Formula, Space group, System, Theory, Result
tetragonal YGaN2, "P-4m2, tetragonal", at 5 GPa, DFT-PBEsol, cell volume per atom 14 Å^3/atom
rhombohedral B2AsSb, "R3m, rhombohedral", -, DFT-PBEsol, c13 39.71 GPa; c33 287.6 GPa; c44 92.05 GPa; ν_VRH 0.169; empirical Vickers hardness estimate 15.28 GPa; longitudinal sound speed in the polycrystalline material 6.644 km s⁻¹